First-principles data

Formula & Space group & System & Method & Lattice constant a [Å] & Lattice constant c [Å] & Mean distance from the doped site to its 4 nearest neighbours [Å] & Change in volume per atom [%] \\
\hline
Ge$_7$Si$_5$ & P3m1 & phosphorus at the silicon position (site 4 of 5), 1/15 substitution & GGA-PBE & 3.976 & 19.62 & 2.422 & 0.170 \\